{"formula": "rhombohedral Nb2Cd3Ir3", "sg": "No. 166", "case": "superlattice with 1/1 periodicity", "xc": "DFT-r2SCAN", "density of states within about 0.4 eV of the Fermi energy [states/eV per atom]": 0.680}
{"formula": "PuRh3B2", "sg": "P6/mmm", "xc": "PBEsol+SOC", "density of states within about 0.4 eV of the Fermi energy [states/eV per atom]": 0.891, "maximum atom-resolved spin moment [μ_B]": 4.738, "magnitude of the largest atomic orbital magnetic moment [μ_B]": 3.056}
{"formula": "SrRhNiSb2", "sg": "P4/nmm", "xc": "AM05", "density of states within about 0.4 eV of the Fermi energy [states/eV per atom]": 0.621}
{"formula": "orthorhombic TaNbPt", "sg": "No. 69", "xc": "DFT-PBEsol", "density of states within about 0.4 eV of the Fermi energy [states/eV per atom]": 0.831}
{"formula": "orthorhombic TaIrP", "sg": "No. 62", "xc": "DFT (LDA)", "density of states within about 0.4 eV of the Fermi energy [states/eV per atom]": 0.648}
{"formula": "tetragonal HfFeIr2Co2Ga2", "sg": "No. 115", "xc": "BLYP", "density of states within about 0.4 eV of the Fermi energy [states/eV per atom]": 0.498, "spin polarisation of the electronic states near the Fermi level [%]": -36.51, "maximum atom-resolved spin moment [μ_B]": 2.634}
{"formula": "trigonal Na2TiAlTe4", "sg": "No. 164", "case": "superlattice with 1/1 periodicity", "xc": "DFT-r2SCAN", "density of states within about 0.4 eV of the Fermi energy [states/eV per atom]": 0.298, "spin polarisation of the electronic states near the Fermi level [%]": 91.60, "maximum atom-resolved spin moment [μ_B]": 0.929}
{"formula": "orthorhombic Mn10FeCo", "sg": "No. 65", "case": "superlattice with 2/2 periodicity", "xc": "DFT-r2SCAN", "remark": "doubtful: it relaxed to a cell whose proportions differ from the given one's by over 8%", "density of states within about 0.4 eV of the Fermi energy [states/eV per atom]": 0.774, "spin polarisation of the electronic states near the Fermi level [%]": -14.69, "maximum atom-resolved spin moment [μ_B]": 3.733}
{"formula": "orthorhombic ordered Ba0.5Ca0.5Ag2", "sg": "No. 47", "case": "superlattice with 1/1 periodicity", "xc": "DFT-HSE06", "density of states within about 0.4 eV of the Fermi energy [states/eV per atom]": 0.321}
{"formula": "trigonal ordered Ta0.5Nb0.5S2", "sg": "No. 164", "case": "superlattice with 2/2 periodicity", "xc": "HSE12s", "density of states within about 0.4 eV of the Fermi energy [states/eV per atom]": 0.433}
{"formula": "hexagonal americium triiodide (AmI3)", "sg": "No. 176", "xc": "v2-sregTM", "remark": "doubtful", "density of states within about 0.4 eV of the Fermi energy [states/eV per atom]": 1.460, "spin polarisation of the electronic states near the Fermi level [%]": 95.24}
{"formula": "rhombohedral MgZr2", "sg": "No. 166", "xc": "DFT-HSE06", "density of states within about 0.4 eV of the Fermi energy [states/eV per atom]": 0.484}
{"formula": "LaYScGaC", "sg": "Pmm2", "case": "2 + 2 superlattice", "xc": "OFR2", "density of states within about 0.4 eV of the Fermi energy [states/eV per atom]": 0.476}
{"formula": "hexagonal BaAg2", "sg": "No. 191", "xc": "DFT-PBEsol", "density of states within about 0.4 eV of the Fermi energy [states/eV per atom]": 0.440}
{"formula": "Nb2Ir2SiGe", "sg": "P-6m2", "xc": "MS-PBEl", "density of states within about 0.4 eV of the Fermi energy [states/eV per atom]": 0.332}
{"formula": "orthorhombic TaNbB3", "sg": "No. 38", "case": "superlattice with 1/1 periodicity", "xc": "DFT-PBEsol", "density of states within about 0.4 eV of the Fermi energy [states/eV per atom]": 0.268}
{"formula": "tetragonal PdCu3", "sg": "No. 139", "xc": "DFT-PBEsol", "density of states within about 0.4 eV of the Fermi energy [states/eV per atom]": 0.340}
{"formula": "cubic Pd2AuSn", "sg": "No. 225", "xc": "DFT-PBEsol", "density of states within about 0.4 eV of the Fermi energy [states/eV per atom]": 0.408}
{"formula": "orthorhombic MoIrCo2", "sg": "No. 40", "xc": "DFT-PBEsol", "density of states within about 0.4 eV of the Fermi energy [states/eV per atom]": 0.864, "spin polarisation of the electronic states near the Fermi level [%]": 0.94, "maximum atom-resolved spin moment [μ_B]": 0.594}
{"formula": "tetragonal MnFePt2Ni4", "sg": "No. 115", "case": "superlattice with 1/1 periodicity", "xc": "DFT-PBEsol", "density of states within about 0.4 eV of the Fermi energy [states/eV per atom]": 1.304, "spin polarisation of the electronic states near the Fermi level [%]": -3.19, "maximum atom-resolved spin moment [μ_B]": 3.053}
{"formula": "hexagonal Ir2GaSn", "sg": "No. 187", "xc": "LDA (VWN)", "density of states within about 0.4 eV of the Fermi energy [states/eV per atom]": 0.488}
{"formula": "monoclinic Ta5Ru", "sg": "No. 12", "xc": "DFT-r2SCAN", "density of states within about 0.4 eV of the Fermi energy [states/eV per atom]": 0.715}
{"formula": "Ti2Au", "sg": "I4/mmm", "xc": "DFT-r2SCAN", "density of states within about 0.4 eV of the Fermi energy [states/eV per atom]": 0.692}
{"formula": "monoclinic Y4PdAuPb2", "sg": "No. 6", "case": "superlattice with 1/1 periodicity", "xc": "SCAN", "density of states within about 0.4 eV of the Fermi energy [states/eV per atom]": 0.553}